Calculated properties

Y3AuZn8 in R3m; r²SCAN; Re ε_r at 633 nm wavelength -8.3; imaginary part of the dielectric constant at a wavelength of 633 nm 21
Ga2 Rh4 Y1 Zn1 in P4/mmm; r²SCAN; Re ε_r at 633 nm wavelength 7.7; imaginary part of the dielectric constant at a wavelength of 633 nm 20
Laves phase Mg2Cu3Si; r²SCAN; Re ε_r at 633 nm wavelength 2.1; imaginary part of the dielectric constant at a wavelength of 633 nm 26
B4 Ca5 Ni15 in P63/mmc; r²SCAN; Re ε_r at 633 nm wavelength -5.4; imaginary part of the dielectric constant at a wavelength of 633 nm 18
Ge2 P1 Te3 Y6 in C2/m; r²SCAN+rVV10; Re ε_r at 633 nm wavelength 7.0; imaginary part of the dielectric constant at a wavelength of 633 nm 10
Ge1 Ni3 Ta2 in P63/mmc; r²SCAN; Re ε_r at 633 nm wavelength -0.11; imaginary part of the dielectric constant at a wavelength of 633 nm 22
calcium monosilicide in Cmcm; r²SCAN; Re ε_r at 633 nm wavelength 11; imaginary part of the dielectric constant at a wavelength of 633 nm 9.4
Ho1 Sn2 Zn1 in P4/nmm; r²SCAN; Re ε_r at 633 nm wavelength 5.1; imaginary part of the dielectric constant at a wavelength of 633 nm 25
CaRhZnSi2 in I-4m2; r²SCAN; Re ε_r at 633 nm wavelength -2.0; imaginary part of the dielectric constant at a wavelength of 633 nm 7.9
La2PdSn2 in C2/m; r²SCAN; Re ε_r at 633 nm wavelength 4.6; imaginary part of the dielectric constant at a wavelength of 633 nm 15
NbNi2Zn in P4/mmm; r²SCAN; Re ε_r at 633 nm wavelength -8.8; imaginary part of the dielectric constant at a wavelength of 633 nm 23
V6FeRu in Cmmm; r²SCAN; Re ε_r at 633 nm wavelength -5.3; imaginary part of the dielectric constant at a wavelength of 633 nm 33